Computed values

| Crystal | Space group | Case | Method | Result |
|---|---|---|---|---|
| CoGa$_2$Al$_6$ intermetallic | #157 | - | DFT (r2SCAN) | unit-cell parameter a 6.833 Å; unit-cell parameter c 3.467 Å |
| Al$_3$Ga$_2$N$_3$P$_2$ | #160 | P-site S (next to 1 Al and 3 Ga), 1 out of 8 | DFT (r2SCAN) | unit-cell parameter a 3.397 Å; unit-cell parameter c 42.60 Å; average distance from the impurity site to the 4 nearest atoms 2.322 Å; relative variation of the volume per atom -0.145 % |